Computed values

Task: estimate the PBEsol result for IrNi7Ge4 (iridium nickel germanide) (P-3m1).
Answer: formation energy -0.31 eV/atom